DFT results

Within r2SCAN+rVV10, free-standing TiO₂ in the rutile structure (P42/mnm, (110) slab, thickness = 6 cation layers) (2×1 lateral cell (38 Å²), no adsorbates, 1 substitutional Zr at Ti sites, dopants in the film centre) (remark: not checked against measurements) is found to have a mean CN_eff(Zr) of 5.9, a ⟨d_bond⟩ of Zr of 2.055 Å, a mean Zr Bader charge of 2.67 e and an average change in the vectors between bonded atoms far from any dopant of 0.01 Å.